trimanganese tetraoxide [Fdd2], -1.6% strain applied along the [001] axis; optB88-vdW; maximum site-projected spin moment: 4.161 Bohr magnetons [measured: unstrained Mn3O4 (hausmannite, I41/amd): ordered moment 3.25 μB (for Mn, 4.7 K, octahedral B' site)]
silica [Fd-3m], under an applied pressure of 4.5 GPa; GGA-PBEsol (remark: doubtful); hole effective mass mh* harmonically averaged over directions: 1.524 m_0
Pb2GeSi [C2/m]; r²SCAN; enthalpy of formation: 0.28 eV atom⁻¹
ZrHfO4 [I-4m2]; PBE+U; cell volume per atom: 14.5 Å³ per atom
beta-dimolybdenum nitride; GGA-PBEsol; average DOS within approximately ±0.2 eV of the Fermi level: 0.658 states/eV per atom
Sn5SiGe6 [P31m], under biaxial strain of +2% in the (0001) plane; PW91; cell volume per atom: 29.5 Å³ per atom
MnFe2 [P-3m1], under biaxial strain of +1.5% in the (0001) plane; DFT-LDA; magnetization M: 1.64 μB per atom
Cu4In3GaO8 [P2/m]; revPBE; computed energy gap: 0.45 eV
CdZn5O6 [P3m1]; GGA-PBE; enthalpy of formation: -1.34 eV atom⁻¹
In3AlN4 [Pm], under biaxial strain of -0.75% in the (100) plane; PBE+D3; computed Eg^dir: 0.496 eV
Ag6GaSb [Pmm2]; optB88-vdW; average DOS within approximately ±0.2 eV of the Fermi level: 0.286 states/eV per atom
WMo5C6 [Amm2], -0.5% strain applied along the [001] axis; GGA-PBEsol; lattice parameter along the a axis: 5.625 Å; cell parameter along the b axis: 2.903 Å; unit-cell edge length c: 14.95 Å; density: 10.01 g/cc; mean distance to the closest neighbouring atom: 2.179 Å; shortest Mo nearest-neighbour distance: 2.178 Å
B2 TiPt [Pm-3m]; GGA-PBEsol; average DOS within approximately ±0.2 eV of the Fermi level: 1.449 states/eV per atom; Fermi velocity averaged over the Fermi surface: 3.827 10⁵ m/s
tungsten trisulfide [Pm-3m]; WC; B0: 103 GPa
Ni3Al4 [C2/m], -2% uniaxial strain along [010]; PBE+rVV10L; average DOS within approximately ±0.2 eV of the Fermi level: 0.478 states/eV per atom
BAlAsSb [R3m]; PET-OMat-S (machine-learned potential); enthalpy of formation: 0.03 eV atom⁻¹
Sn4PbGe5 [R3m]; MACE-MPA-0 (machine-learned potential) (remark: without LO-TO splitting); highest Γ-point phonon frequency: 227 cm^-1
NbRuNiSi2 [I-4m2]; PET-OMat-S (machine-learned potential); lowest zone-center optical phonon frequency (negative if imaginary): 99.71 cm^-1
Ca3LaPb8 [P-4m2]; revTPSS (remark: doubtful: it includes the strain energy of another functional's geometry); enthalpy of formation: -0.22 eV atom⁻¹
Cs2LiInCl6 [R-3m]; HSE06@PBE; computed energy gap: 4.74 eV
VSnSe4 [P-3m1]; PBE+D3(BJ); density: 6.003 g/cc; mean distance to the closest neighbouring atom: 2.613 Å; lattice parameter along the a axis: 3.650 Å; unit-cell edge length c: 11.64 Å; average distance from the V site to its 6 nearest neighbors: 2.544 Å
CaS3 [Pmm2]; DFT-LDA; computed energy gap: 0.00 eV
LiNbO3-type lithium tantalate; GGA-PBEsol; lowest zone-center optical phonon frequency (negative if imaginary): 140.6 cm^-1; average high-frequency dielectric constant: 5.188 [measured: electronic permittivity 4.527 (single crystal, along c, 300 K, polarized infrared reflectivity)]
NiCu2Al2 [R3m], at the lattice parameters of AgCu2Al2; GGA-PBEsol; ρλ along the c-axis: 12.86 10⁻¹⁶ Ω m²